First-principles data

Within harmonic transition-state theory on rev-vdW-DF2, the elementary step SiF2I2* + * → SiF2I* + I* on Mo3Si(110) with Si termination (remark: this method missed its lab check on barriers; the barrier may be too low, as DFT didn't follow the whole path) is found to have a log10 of the rate constant of the forward reaction in s⁻¹ at 200 °C of 12.2, a log10 of the rate constant of the forward reaction in s⁻¹ at 300 °C of 12.2, a log10 of the rate constant of the forward reaction in s⁻¹ at 400 °C of 12.2, a log10 of the reverse rate constant in s⁻¹ at 300 °C, per site at unit coverages of 6.2 and a common logarithm of the reaction probability per molecule striking the surface from the gas at 300 °C of 0.0.
Within transition-state theory on rev-vdW-DF2//r²SCAN+rVV10, the reaction O-H* + Ru(cymene)(chd) → O-Ru(cymene)(chd·H)* (Ru(cymene)(chd) = (1,3-cyclohexadiene)(p-cymene)ruthenium) on Cu2O(100) with 5.6 bridging OH/nm² (model of native copper oxide) (1.43 nm² cell, gas at 10 Pa) (remark: this method missed its lab check on sticking probabilities; a lower path may exist; crowded by its periodic images) is found to have an activation energy for reaction out of the adsorbed state from the Arrhenius equation at 250 °C of 1.31 eV, a log10 of the rate constant from the adsorbed state in s⁻¹ at 250 °C of -1.4 and a log10 of the site-normalised forward rate (s⁻¹) at 250 °C, reverse step neglected of -6.8.
vacant O site in amorphous InGaZnO4 (168-atom sample no. 8) was studied in HSE06 (remark: a learned potential made the glass; not checked against measurements; corrected for the glass's own relaxation; a lower path may be missing), where its percolation barrier for migration, referenced to the deepest site, charge +2 equals 1.52 eV.
A Sb_Al center in corundum (Al2O3) (charge -1, spin 1/2, about C3 symmetry, nucleus: Sb with 3 O at 2.08 Å, part of the defect and with the most spin) was studied in r²SCAN on HSE06 geometries (remark: the isotropic part lacks core polarization; in a test radical the isotropic part was over 25% off the all-electron value), where its ¹²¹Sb Fermi contact hyperfine constant equals -829 MHz and its axial hyperfine parameter b of ¹²¹Sb (A∥ = A_iso + 2b) equals 674 MHz.
the gas-phase reaction OsCp2 + HF → OsCpF + CpH was studied in r²SCAN-D4//PBE0-D3(BJ) (remark: not checked against measurements; the saddle lies below the separated products; the barrier from the reactants' complex may be much higher), where its one-step activation enthalpy at 298 K relative to the separated reactants equals 159.1 kJ/mol.
Within BEEF-vdW on rescaled rev-vdW-DF2 geometries, Ti in place of one W atom 3.1 Å below the Si-terminated tetragonal WSi2(112) surface (remark: the same calculation in rev-vdW-DF2 missed its lab check on pure metals) is found to have an E_sub (Ti replacing W, solid Ti and W as references) of -0.28 eV and an energy of the impurity at this site relative to the same kind of site 5.1 Å deep (negative means more stable here) of 0.00 eV.
Within r²SCAN ΔSCF on r²SCAN+rVV10 geometries, a C atom (bonded to 3 H and O; one of 4 alike) of intact adsorbed Sn(OMe)4 on α-cristobalite SiO2(101) slab with single (Q3) silanols at a coverage of 4.9 nm⁻² (coverage 0.61 per nm²) (remark: its lab check passed, but had no case like this) is found to have a C 1s BE (vs. E_vac of the adsorbate-free surface, one-point calibration to experiment) of 291.55 eV.
Within HSE06, an Y_Zr center in triclinic HfZrO4 (P-1, #2) (an ordered alloy, with the pure elements as reservoirs) (remark: a hybrid suits this metal reservoir poorly; not checked against measurements) is found to have an E_form (E_F at midgap) of 0.82 eV, a defect charge state q (E_F at midgap) of -1 e, a formation energy at the VBM for charge state +1 of 1.79 eV and a formation energy at the VBM for charge state -1 of 3.55 eV.
the first intermediate in the aqueous cleavage of the Si-N bond of SiCl(OH)2-NHSiH3 (a cluster model of nitride with leftover Cl) by H3PO4 (3 further explicit waters, etchant at 1 mol/L, associative path; at this point: adduct) was studied in B3LYP-D4/C-PCM, where its length of the Si–N bond to the leaving group equals 1.704 Å.
Within rev-vdW-DF2, the bond scission of adsorbed BHCl that gives BCl* and H* on rhodium (211) (remark: not checked against measurements) is found to have an energy of reaction with all species adsorbed separately of -0.46 eV.
Within HSE06, an As_Si center in beta-Si3N4 (net spin 1 μB at charge 0 and 0 μB at charge -1, in a metastable form at charge 0) (remark: it has rearranged away from the named sites; one charge is never the lowest (negative U); such barriers missed their lab check, and real ones can be far lower) is found to have a height of the crossing point above the initial-state minimum in the configuration coordinate diagram, electron capture at q = 0 of 2.39 eV and a nonradiative hole capture barrier in the Marcus approximation, charge state -1 before capture of 0.18 eV.
Within B2GP-PLYP-D3(BJ)//ωB97X-D3(BJ), the electron-induced dipolar dissociation of gaseous LaCl2(NCO) into LaCl2⁺ and NCO⁻ (remark: not checked against measurements) is found to have a thermochemical reaction threshold ΔE(0 K) of 7.66 eV.
A (100)-oriented surface of orthorhombic NiSi (Pnma, #62) (MnP-type structure, axes b < a < c, 15.3 Å slab, relaxed in the 1×1 cell, cut between atomic planes 0.87 Å apart, with Ni outermost on one side and Si on the other, on the side cut with Ni outermost, for the Ni atom 0.36 Å below the outermost atom) was studied in r²SCAN (remark: r2SCAN probably overstates the clean faces' magnetism), where its atomic displacement along the outward surface normal from the bulk-truncated position equals -0.44 Å, its in-plane shift Δr_∥ from the bulk lattice site equals 1.80 Å, its Bader charge equals -0.38 e and its shortest nickel-silicon distance equals 2.22 Å.
Within harmonic transition-state theory on rev-vdW-DF2, the elementary step SiHI2* → SiI2* + H* on the Si-terminated (011) surface of IrSi (axes b < a < c) (remark: this method missed its lab check on barriers) is found to have a log10 of the rate constant of the forward reaction in s⁻¹ at 200 °C of 8.4, a log10 of the rate constant of the forward reaction in s⁻¹ at 300 °C of 9.2, a log10 of the rate constant of the forward reaction in s⁻¹ at 400 °C of 9.8 and a log10 of the reverse rate constant in s⁻¹ at 300 °C, per site at unit coverages of 6.2.
Within r²SCAN-D4//ωB97X-D3(BJ), the gas-phase dissociative ionization e⁻ + InMe3(PH3) → InMe3 + PH3⁺ + 2 e⁻ (remark: not checked against measurements) is found to have a thermochemical reaction threshold ΔE(0 K) of 10.00 eV.
the reaction cyclo[CH2CH2CH2CH2CH]* → cyclo[CH2CH2CH2CHCH]* + H* on Si-terminated MnP-type RhSi(011) (axes b < a < c) was studied in harmonic transition-state theory on rev-vdW-DF2 (remark: this method missed its lab check on barriers), where its log10 of the rate constant of the forward reaction in s⁻¹ at 200 °C equals 2.0, its log10 of the rate constant of the forward reaction in s⁻¹ at 300 °C equals 4.0, its log10 of the rate constant of the forward reaction in s⁻¹ at 400 °C equals 5.3 and its log10 of the reverse rate constant in s⁻¹ at 300 °C, per site at unit coverages equals 8.4.